DFT results

compound & symmetry & case & theory & remark & result \\
\hline
MnFeCoNi & P2/m & -2.25% equibiaxial strain in (001), other strain components zero & MEAM (force field) & - & energy relative to the unstrained cell 16.96 meV/atom; mean in-plane stress, positive in tension -11.20 GPa \\
Co$_3$Ag$_3$Sn$_2$ & R3m & NM calculation & r2SCAN meta-GGA & doubtful: it includes the strain energy of another functional's geometry & energy relative to the ferromagnetic start 397.7 meV per Co atom \\
CdZn2S3 & P3m1 & -1.2% uniaxial strain along [1-100] & r2SCAN meta-GGA & - & mean electron mass 0.18 m_e \\
TaIr$_3$ & Pm$\bar{3}$m & lattice fixed to that of ZrIr$_3$ & DFT-LDA & - & density of states within about 0.2 eV of the Fermi level 0.405 states/eV per atom; mean Fermi velocity 5.655 10⁵ m/s \\
Sc$_3$AlN$_4$ & Imm2 & - & DFT (PBEsol) & - & calculated smallest direct gap 1.804 eV \\
ZrTiS4 & P21/m & - & HSE06 hybrid DFT & - & calculated band gap 1.33 eV \\
Pb2SSe & P4/nmm & started as P4/nmm & rev-vdW-DF2 & - & energy of formation -0.61 eV/atom \\
InGaPSb & Pmm2 & - & DFT (PBE) & - & volume 28.6 Å³/atom \\